{"formula": "Ru(0001) (clean)", "case": "band of the skeletal bend at C bonded to O and W (mixed with the skeletal bend at C bonded to O, two Ru and W; skeletal bend at W bonded to five C and four Ru; the lower in wavenumber of 2 such; 2 modes per cell) at the reacting site before the step W(CO)5* → W(CO)4* + CO* (earlier: W(CO)6 dissociates at its bond to CO), simulation cell of 1.0 nm²", "xc": "rev-vdW-DF2", "remark": "not checked against measurements", "infrared intensity I⊥ (per cell, field perpendicular to the surface plane) [km/mol]": 1.9}
{"formula": "TiB2 (titanium diboride)", "sg": "P6/mmm, No. 191", "case": "Cl at an interstitial site (Cl_i), Cl absorbed from Cl2 gas into its preferred site, coordinated to 1 B and 3 Ti", "xc": "r²SCAN+rVV10 on rescaled r²SCAN geometries", "remark": "not checked against measurements", "solution energy without ZPE correction [eV]": 11.88, "E_sol incl. r2SCAN ZPE [eV]": 11.96}
{"formula": "a-InGaO (In:Ga = 3:1)", "case": "O atom (neighbours Ga at 1.85 Å (which has 4 O), In at 2.10 Å (6 O), In at 2.24 Å (6 O)), pristine structure from quench run 5, 1 eV line broadening, absolute energy scale set by the measured peak of ZnO", "xc": "r²SCAN with a full core hole", "remark": "not checked against measurements; a learned potential made the glass", "O K-edge XAS peak cross-section (1st of 4 peaks) [Mb]": 1.19, "oxygen K-edge photoabsorption cross section at peak 2 of 4 [Mb]": 0.69, "O K-edge XAS peak height (absolute cross section, 3rd of 4 peaks) [Mb]": 0.56, "photoabsorption cross-section σ at O K-edge peak 4 of 4 [Mb]": 0.32}
{"formula": "homogeneous gas reaction in which SiH2Br2 and AlH3 swap ligands to yield SiH3Br and AlH2Br", "xc": "CCSD(T)//ωB97X-D3(BJ)", "remark": "not checked against measurements", "enthalpy of reaction at 298 K [kJ/mol]": -76.7}